First-principles data

| formula | space group | theory | result |
|---|---|---|---|
| TaNbW2SSe7 | Pm | r²SCAN+D3(BJ) | average distance from Nb to its 6 nearest neighbors 2.579 Å; average distance from Ta to its 6 nearest neighbors 2.569 Å |
| Sr4Hf3NbO12 | P-1 | DFT (PBEsol) | average distance from Nb to its 6 nearest neighbors 2.027 Å |
| Ta<sub>2</sub>NbC<sub>3</sub> | C2/m, #12 | r2SCAN meta-GGA | average distance from Nb to its 6 nearest neighbors 2.252 Å |
| W2NbC3 | Cm | r2SCAN meta-GGA | average distance from Nb to its 6 nearest neighbors 2.260 Å |
| TaNbWVO8 | Pm | DFT-LDA | average distance from Nb to its 6 nearest neighbors 2.034 Å; average distance from Ta to its 6 nearest neighbors 2.009 Å |
| LaScNb<sub>2</sub>O<sub>8</sub> | Cm, #8 | DFT (PBEsol) | average distance from Nb to its 6 nearest neighbors 1.991 Å |
| V<sub>2</sub>TaNbO<sub>8</sub> | Pm, #6 | DFT-LDA | average distance from Nb to its 6 nearest neighbors 2.017 Å |
| Ti2NbVO8 | P1 | DFT (PBEsol) | average distance from Nb to its 6 nearest neighbors 1.984 Å |
| TaNbAs<sub>2</sub>O<sub>10</sub> | Pmc2<sub>1</sub>, #26 | DFT (PBE) | average distance from Nb to its 6 nearest neighbors 1.979 Å |
| Nb<sub>2</sub>Sn<sub>2</sub>S<sub>5</sub>Se<sub>3</sub> | Cm, #8 | rev-vdW-DF2 | average distance from Nb to its 6 nearest neighbors 2.534 Å |
| Nb<sub>2</sub>VSnO<sub>8</sub> | Imm2, #44 | r2SCAN meta-GGA | average distance from Nb to its 6 nearest neighbors 2.009 Å |
| TaNb<sub>3</sub>O<sub>8</sub> | C2/m, #12 | DFT (PBE) | average distance from Nb to its 6 nearest neighbors 2.069 Å |